Calculated properties

HfSnSi2O7 in No. 5, Nb substituting for Hf (NbHf) / DD-RSH-CAM / (−2/−3) thermodynamic transition level above the valence band edge: 4.04 eV / (−2/−3) thermodynamic transition level below the conduction band edge: 1.15 eV
La4AsSe3 in No. 139, (101)-oriented surface, LaSe-terminated, with LaSe and LaAs beneath / r2SCAN+rVV10 / work function Φ: 2.27 eV